PBE0-D3(BJ)//ωB97X-D3(BJ) predicts that the ligand redistribution In(CH₃)₃(g) + BH₃(g) → InH(CH₃)₂(g) + BH₂CH₃(g) (remark: not checked against measurements) has an enthalpy change of the reaction at 298 K of -40.4 kJ mol⁻¹.

PBE0-D3(BJ) predicts that the gas-phase reaction Ge(NEtMe)4 + H2O → Ge(NEtMe)3(OH) + HNEtMe (remark: not checked against measurements) has a reaction enthalpy ΔHr at T = 298 K of -17.3 kJ mol⁻¹ and a ΔS of reaction at T = 298 K and p = 1 bar of 61 J/(mol K).

PW6B95-D3(BJ)//ωB97X-D3(BJ) gives the gas-phase ligand exchange MoOCl3 + AlH(CH3)2 → MoH(O)Cl2 + Al(CH3)2Cl (remark: not checked against measurements) an enthalpy change of the reaction at 298 K of -81.2 kJ mol⁻¹.

rev-vdW-DF2//PBE0-D3(BJ) predicts that the gas-phase reaction Al(N(CH3)2)2Cl → Al(N(CH3)2)(CH3N)Cl + CH3 (remark: not checked against measurements) has a reaction enthalpy ΔrH at T = 298 K of 357.2 kJ mol⁻¹.

CCSD(T)//ωB97X-D3(BJ) gives the gas-phase reaction between SnCl₄ and SiH₃ yielding SnCl₃ and SiH₃Cl by abstraction an enthalpy change of the reaction at 298 K of -96.9 kJ mol⁻¹.

PBE0-D3(BJ) predicts that the gas-phase reaction Co(acac)(CO)2 + NH3 → Co(NH2)(CO)2 + Hacac (acac: acetylacetonato) (remark: not checked against measurements; a ground state's spin is unsure) has a reaction enthalpy ΔHr at T = 298 K of 128.5 kJ mol⁻¹ and a ΔS of reaction at T = 298 K and p = 1 bar of 50 J/(mol K).

r²SCAN-D4//ωB97X-D3(BJ) predicts that the gas-phase protolysis WOCl4 + N2H4 → WO(NH2NH)Cl3 + HCl (remark: the same calculation in ωB97M-V missed its lab check on transition metals' reaction enthalpies) has an enthalpy change of the reaction at 298 K of -26.0 kJ mol⁻¹.

ωB97M(2)//PBE0-D3(BJ) gives the gas-phase reaction As(OEt)3 → AsH(OEt)2 + MeCHO (remark: not checked against measurements) a reaction enthalpy ΔHr at T = 298 K of 107.6 kJ mol⁻¹.

RPBE//PBE0-D3(BJ) predicts that the gas-phase reaction CHCCHCHCCH → CHCCHCCCH + H has a reaction enthalpy ΔrH at T = 298 K of 383.2 kJ mol⁻¹.

ωB97M(2)//PBE0-D3(BJ) gives the gas-phase reaction HfCl3(NHtBu) → HfCl3(NH2) + Me2C=CH2 (remark: not checked against measurements) a reaction enthalpy ΔHr at T = 298 K of 82.1 kJ mol⁻¹.

ωB97M-V//ωB97X-D3(BJ) predicts that the gas-phase oxidative addition Rh(MeCp) + SiH2Cl2 → Rh(SiH2Cl)(MeCp)Cl (remark: this method missed its lab check on transition metals' reaction enthalpies) has an enthalpy change of the reaction at 298 K of -162.5 kJ mol⁻¹, a reaction free energy ΔG at 100 °C and 1 bar of -95.0 kJ mol⁻¹, a reaction free energy ΔG at 200 °C and 1 bar of -75.8 kJ mol⁻¹, a reaction free energy ΔG at 300 °C and 1 bar of -56.6 kJ mol⁻¹ and a reaction free energy ΔG at 400 °C and 1 bar of -37.5 kJ mol⁻¹.

r²SCAN-D4//PBE0-D3(BJ) predicts that the gas-phase reaction Zr(NHEt)(NMe2)3 → ZrH(NMe2)3 + HN=CHMe (remark: not checked against measurements) has a reaction enthalpy ΔHr at T = 298 K of 181.6 kJ mol⁻¹.